Crystal; System; Theory; Remark; Result
α-cristobalite SiO2(101) with 4.9 single silanols per nm²; "C atom (in C5H5MgO3; bonded to H and 2 C; C-C 1.34 to 1.49 Å) of the adsorbed product of the step O-Mg(C5H5)* + O3 → O-Mg(C5H5O3)* (earlier: MgCp2 binds at O-H and loses Cp as CpH), coverage 0.61 per nm²"; r2SCAN+rVV10; the product may have lower forms; "internuclear distance of the carbon-hydrogen bond 1.08 Å; Δz above the uppermost heavy atom of the adsorbate-free surface 2.9 Å"
fluorine-terminated silicon (111) with one fluorine atom on each outermost silicon atom; "C atom (bonded to H, N and C; one of 2 alike) of intact adsorbed pyridine, θ = 0.87 nm⁻²"; r2SCAN+rVV10; an idealized termination; "internuclear distance of the carbon-hydrogen bond 1.08 Å; internuclear distance of the carbon-nitrogen bond 1.34 Å; C–C bond length 1.38 Å; Δz above the uppermost heavy atom of the adsorbate-free surface 1.1 Å"